Simulation summary

## CaNi2SiAs [I4mm], Ga substituting for As, 1 in 5
r2SCAN results
lattice constant a: 4.002 Å
lattice constant c: 9.785 Å
mean distance from the doped site to its 5 nearest neighbours: 2.432 Å
change in volume per atom: 0.600 %

## Ru3AuAl4 [Pmmm], Ge substituting for Al (next to 6 Al and 8 Ru), 1 in 16
r2SCAN results
lattice constant a: 3.086 Å
lattice constant b: 4.196 Å
lattice constant c: 8.479 Å
mean distance from the doped site to its 14 nearest neighbours: 2.777 Å
change in volume per atom: -0.082 %

## ordered AlP₀.₄As₀.₂Sb₀.₄ [#44]
r2SCAN results
lattice constant a: 4.091 Å
lattice constant b: 20.49 Å
lattice constant c: 5.787 Å
density: 3.528 g/cm³
mean distance to the nearest neighbour: 2.451 Å
mean distance from P to its 4 nearest neighbours: 2.413 Å

## ordered Hg₀.₆Zn₀.₄Se₀.₄Te₀.₆ [#8]
r2SCAN results
lattice constant a: 14.63 Å
lattice constant b: 4.371 Å
lattice constant c: 10.78 Å